DFT (PBEsol) predicts that Ir3Fe (No. 221) (remark: doubtful) has a V/N of 13.1 Å³/atom.
DFT (PBEsol) gives Se substituting for S in CsRbSCl6 (F-43m) (1 in 4) a substitution energy of -1.06 eV.
r2SCAN meta-GGA gives the (11-20) surface of TaMoC2 (P-6m2) (5.9 Å film) a surface energy of 3.11 J m⁻².
DFT (PBEsol) predicts that a neutral In vacancy (site 3 of 3) in InGaTe2 (Pm) (24-atom cell, from the pure elements) (remark: doubtful) has a formation energy E_f of 0.36 eV.
PET-OMat-S (machine-learned potential) gives a Hf_Ti^× center in HfTi2CN2 (No. 139) (vs. pure elements, 30 atoms/cell) a formation energy E_f of -0.28 eV.
DFT-LDA predicts that VGe2(0001) (No. 180) (slab thickness = 4.4 Å) has a N(E) within ~0.2 eV of EF of 0.974 states/eV per atom.
r2SCAN meta-GGA gives NbBiK2O6 (No. 225) an E_form of -2.04 eV/atom.
DFT (PBE) gives a V_Ge^× center (6-fold site) in ordered Pt2Ge1.5Si1.5 (No. 187) (vs. pure elements, 30 atoms/cell) a formation energy E_f of 1.14 eV.
DFT (PBEsol) predicts that a (10-10) surface slab of ordered Ta0.5Nb0.5C (roughly 8 Å in thickness, outermost C sites occupied by Si) has a N(E) within ~0.2 eV of EF of 0.764 states/eV per atom.
PET-MAD-S 1.6+D3(BJ) (machine-learned potential) predicts that ordered CdTe0.75Se0.25 (No. 186) has an E_mix (ref. CdTe and CdSe, both P63mc) of 6.704 meV/atom.
MACE-MPA-0 (machine-learned potential) predicts that a Sn_S^× center in SnPbSTe (No. 160) (vs. pure elements, 28 atoms/cell) has a formation energy E_f of 1.58 eV.
DFT (PBEsol) predicts that the (10-10) surface of HgTe (P3221) (13.0 Å film) has a surface energy of 0.33 J m⁻².
DFT-LDA gives an In_Si center (next to 2 Ge and 2 Si) in ordered Si0.5Ge0.5 (No. 119) (substituted fraction x = 1/15) a substitution energy of 0.88 eV.
EAM (force field) predicts that FeNi(1 0 0) (No. 12) (slab thickness = 16.4 Å) has a surface energy of 1.55 J m⁻².
r2SCAN meta-GGA gives ordered CaCl1.5Br0.5 (No. 187) a V/N of 35.1 Å³/atom.
DFT (PBE) gives ordered Sc0.25In0.25Al0.5N (No. 6) (remark: doubtful) a mh* (harmonic average over directions) of 4.193 mₑ.
DFT (PBE) predicts that the (001) surface of PdTeSe (C2/m) (5.8 Å film) has a theoretical energy band gap of 0.00 eV.
HSE06 hybrid DFT predicts that the (100) surface of Al3As2Sb (Imm2) (6.2 Å film) has a valence band maximum below the vacuum level of 5.64 eV.
LAK gives a V_Si^× center (next to 4 C) in GeSi3C3Sn (No. 156) (32 atoms per supercell) a N(E) within ~0.4 eV of EF of 0.155 states/eV per atom.
As measured, Hf0.5Ti0.5O2 (orthorhombic, Pbcn) has an optical gap of 3.42 eV (film, as deposited, indirect allowed transition, XPS Hf:Ti 0.48:0.52, optical absorption). DFT (PBEsol) gives ordered Hf0.5Ti0.5O2 (No. 109) a theoretical energy band gap of 2.37 eV.
PET-OMat-S (machine-learned potential) predicts that Cl substituting for Se in NbSSe (P-3m1) (1 in 8) (remark: doubtful: it includes the strain energy of another functional's geometry) has a substitution energy of -1.12 eV.
Experiment gives WO3 (P21/c) a band gap of 2.7 eV. r2SCAN meta-GGA predicts that gamma-WO3 has a theoretical largest Eg near the Fermi energy of 1.603 eV and a theoretical gap between the highest occupied and lowest unoccupied levels of 1.603 eV.
DFT (PBE) gives AlInP2 (P-4m2) an E_mix (ref. AlP and InP, both F-43m) of 15.72 meV/atom.
MACE-MPA-0 (machine-learned potential) gives a Ga_Ge center (site 2 of 2) in CGe2Si5 (No. 160) (substituted fraction x = 1/8) a substitution energy of 0.13 eV.
r2SCAN meta-GGA predicts that AuLa(0 1 0) (No. 63) (slab thickness = 5.7 Å) has a N(E) within ~0.2 eV of EF of 1.087 states/eV per atom.
MACE-MPA-0 (machine-learned potential) predicts that ordered Hf0.25Zr0.25Ti0.5O2 (No. 82) has a V/N of 11.0 Å³/atom.
MACE-MPA-0 (machine-learned potential) predicts that Cd3Mg3Se5S (No. 157) has a bulk modulus B0 of 44 GPa.
Experimentally, SiO2 (P3221) has a formation enthalpy of -911 kJ/mol (α quartz, 298.15 K). PW91 predicts that alpha-quartz SiO2 (remark: doubtful: it includes the strain energy of another functional's geometry) has an E_form of -2.87 eV/atom.
PBE+D3(BJ) gives a V_Ge^× center (site 3 of 4) in ordered Sn0.375Si0.125Ge0.5 (No. 156) (vs. pure elements, 32 atoms/cell) (remark: doubtful: it includes the strain energy of another functional's geometry) a formation energy E_f of 1.07 eV.
DFT (PBEsol) gives Nb3Ta2HfN6 (No. 6) a N(E) within ~0.4 eV of EF of 0.271 states/eV per atom.
r2SCAN+SOC predicts that a (010) film of MgAl5 (about 7 Å thick ({110} on the underlying cubic axes), with In for the outermost Al) has a N(E) within ~0.2 eV of EF of 0.415 states/eV per atom.
rev-vdW-DF2 gives a freestanding sheet of C (No. 166) (thickness of 3 layers) a cleaving energy of 0.36 J m⁻².